Simulation summary

Crystal & System & Theory & Remark & Result \\
\hline
near-interface regular Zn–O bond, a-SiO2 on a-InGaZnO4 & 0.6 Å into the amorphous SiO2 from interface 1, total charge 0, reaction: Zn-O + HF → Zn-F + H-O & DFT (r2SCAN) & one path at one site in one model; not checked against measurements & forward barrier 1.16 eV; reverse barrier 0.09 eV; reaction energy (final less initial state) 1.07 eV \\
RuAl(110) (clean surface) & Si atom (in C4H11NSi; bonded to H and N, and to 2 Ru and Al of the surface) of reacted SiH3(NEt2) (split into C4H11NSi (on Al and Ru) and 2 × H (on Ru)), at a coverage of 1.00/nm² & PBEsol ΔSCF on r2SCAN+rVV10 geometries & its lab check passed, but had no case like this; other products may be lower & core-level Si 2p3/2 binding energy (from the Fermi level, calibrated to one measured line) 99.40 eV \\
gaseous MoCp2Cl2⁻ & in loosely held pieces, anion of: dichlorobis(cyclopentadienyl)molybdenum & ωB97M-V//ωB97X-D3(BJ) & - & ground-state spin multiplicity 2 \\
gas-phase reaction BHI2 → BI + HI & - & transition-state theory on CCSD(T)//PBE0-D3(BJ) with Lindemann falloff & the same calculation in ωB97M-V missed its lab check on main-group rates; the saddle lies below the separated products & log10 of the rate constant in s⁻¹ (300 °C, in 100 Pa of N2) -17.2 \\